{"formula": "Sc4BiS2", "sg": "P21/m", "case": "Pb_Bi, 1 out of 4", "xc": "r2SCAN", "DOS within ~0.4 eV of E_F [states/eV per atom]": 0.575}
{"formula": "Ag2SiSeTe2", "sg": "Cmc21", "xc": "HISS", "calculated minimum direct band gap [eV]": 1.847, "hole conductivity effective mass (directional harmonic mean) [m_e]": 0.640}
{"formula": "MgZn2Se3(100) surface", "sg": "I-4m2", "case": "4.0 Å thin film", "xc": "vdW-DF3-opt1", "ionization potential (IP) [eV]": 6.14}
{"formula": "Cd3Zn2Te4Se", "sg": "Cm", "xc": "WC", "hole conductivity effective mass (directional harmonic mean) [m_e]": 0.156, "mixing energy relative to Cd3Zn2Se5 and Cd3Zn2Te5 in the Cm structure [meV/atom]": 9.708}